Calculated properties

Calculations on initially clean m-ZrO$_{2}$(001) with 8.4 HBr/nm² adsorbed (rearranged structure) (surface unit cell of 1.07 nm²) with r²SCAN+rVV10 (remark: a rebuilt layer, which a real surface needn't reach; from a provisional projection) yield a mean H-O ICOHP (added H bonded to 1 O) of -8.93 eV and a mean H-O bond order ICOBI (added H bonded to 1 O) of 0.72.